crystal	symmetry	system	method	remark	result	expt.
Ca2LaYAg2Te6	C2/m	-	LDA	doubtful: it includes the strain energy of another functional's geometry	formation energy from the elements -1.2 eV per atom	-
ScRhAs(10-10)	P-62m	11.4-Å-thick slab	HSE06	-	WF 3.5 eV	-
cation-ordered rock-salt lithium orthoniobate	-	-	LDA	doubtful: it includes the strain energy of another functional's geometry	formation energy from the elements -2.7 eV per atom	-
La2Rh3Ge	P63/mmc	(10-10) surface, 9.7 Å film	HSE06	-	N(E) within ~0.2 eV of E_F 0.486 states/eV per atom	-
gadolinium niobate(010)	P2/c	10.9-Å-thick slab	HSE03	-	largest local magnetic moment (spin contribution) 6.935 μB	-
Ti2InN MAX phase	-	titanium-site magnesium (Mg_Ti), 1 out of 16	LDA	-	N(E) within ~0.4 eV of E_F 0.520 states/eV per atom	-
ordered Sc0.6In0.2Ga0.2N	R3m	indium-site cadmium (Cd_In), 1 out of 4	LDA	doubtful: it includes the strain energy of another functional's geometry	substitutional energy 1.7 eV	-
MgHgSe2	C2/c	-	PBEsol	-	volume 24 Å^3/atom	-
RhPt3Sb8	R-3	-	PBEsol	-	N(E) within ~0.4 eV of E_F 0.374 states/eV per atom	-
FrCrSe2(11-20)	R-3m	7.7-Å-thick slab	HSE06	-	electron affinity (EA) 2.6 eV	-
Ba6Au3AsP2	Immm	-	r²SCAN	-	calculated bandgap 0.9 eV	-
MgBeCd4Zn2Te8	Cm	-	HSE06	-	electron effective mass 0.13 m₀	-
lead(IV) sulfide	-	(010)-oriented film, ≈10 Å thick, Pb → Ge substitution at the outermost Pb sites	PBEsol	-	average nearest-neighbour interatomic distance 2.267 angstrom; thickness excluding van der Waals radii 6.627 angstrom; distance from a substituted site to the nearest host atom in the film 2.458 angstrom	-
Pd3Au4Bi	I4/mmm	palladium-site silver (Ag_Pd) (next to 8 Au and 4 Pd), 1 out of 15	r²SCAN	-	N(E) within ~0.4 eV of E_F 0.392 states/eV per atom	-
AgS2(001)	Pa-3	12.2-Å-thick slab	BEEF-vdW	doubtful: it includes the strain energy of another functional's geometry	surface energy per unit area 0.3 J/m²	-
Cs2TaF2Br4	C2/m	(110) surface, 12.2 Å film	BEEF-vdW	-	N(E) within ~0.2 eV of E_F 0.560 states/eV per atom	-
Pb3SnO	Pm-3m	-	PBEsol	-	volume 25 Å^3/atom	-
ZrPdSi	Pnma	zirconium-site titanium (Ti_Zr), 1 out of 8	PBEsol	-	substitutional energy 0.6 eV	-
LaZnSi	I4_1md	-	HSE06	-	N(E) within ~0.2 eV of E_F 0.526 states/eV per atom	-
Ca2Pd6Sb	C2/m	(001) surface, 12.1 Å film	HSE06	-	WF 4.4 eV	-
SrPdAl3	-	(100)-oriented film, ≈13 Å thick, Al → Mg substitution at the outermost Al sites	mBEEF	-	WF 3.6 eV	-
Mg3CdZn2Se6	Cm	neutral missing magnesium atom (v_Mg) (site 2 of 3), 36 atoms/cell	PBEsol	doubtful: the moment doesn't fit the electron count, so bands are partly filled on this k-mesh	cell spin magnetic moment 1.251 μB; largest local magnetic moment (spin contribution) 0.211 μB	-
InGa2AsSb2	Imm2	(100) surface, 8.6 Å film	r²SCAN+D4	-	valence band maximum below the vacuum level 5.0 eV	-
ordered SrYAuSe1.5S1.5	Pm	-	PET-OMAD-S (machine-learned potential)	-	Θ_D (elastic) 236.2 K	-
β-beryllium oxide	-	oxygen-site hydrogen (H_O), 1 out of 32	HSE06	-	calculated maximum gap around the Fermi energy 5.696 eV; calculated energy gap between occupied and unoccupied states 2.531 eV; cell spin magnetic moment 1 μB; largest local magnetic moment (spin contribution) 0.153 μB	undoped BeO (P63mc): band gap = 10.59 eV (ground-state structure, not zinc-blende)
Ti6ZnBi	Pm-3	bismuth-site antimony (Sb_Bi), 1 out of 4	HSE06	-	N(E) within ~0.4 eV of E_F 0.985 states/eV per atom	-
InGa6As7	I-4m2	arsenic-site germanium (Ge_As) (site 4 of 4), 1 out of 35	r²SCAN+SOC	doubtful: it includes the strain energy of another functional's geometry	substitutional energy 1.4 eV	-
BaZn2Sb2	-	(100) film, about 13 Å thick (on the ordered crystal's own axes), with Cd for the outermost Zn	PBEsol	-	N(E) within ~0.2 eV of E_F 0.446 states/eV per atom	-
CsTlTeSe2	C2/m	-	MACE-MPA-0+D3(BJ) (machine-learned potential)	-	volume 37 Å^3/atom	-
Y2Pt2Bi(100)	P4/mbm	11.8-Å-thick slab	r²SCAN	-	N(E) within ~0.2 eV of E_F 0.407 states/eV per atom	-
Sr5N2Se2(100)	C2/m	11.5-Å-thick slab	PBEsol	-	electron affinity (EA) 2.5 eV	-
TiNb2Mo3	P4/mmm	(110) surface, 9.0 Å film	HSE06	doubtful: it includes the strain energy of another functional's geometry	surface energy per unit area 2.6 J/m²	-